{"formula": "clean TiN(100)", "case": "surface Ti atom (bonded to 5 N, and to N of the adsorbate; level with the adsorbate-free surface's top heavy atom; one of 3 alike) beside intact adsorbed Hf(NEtMe)4, θ = 0.56 nm⁻²", "xc": "RPBE ΔSCF on r²SCAN+rVV10 geometries", "remark": "its lab check passed, but had no case like this", "Ti 2p3/2 core-level shift with respect to the substrate line [eV]": 0.13}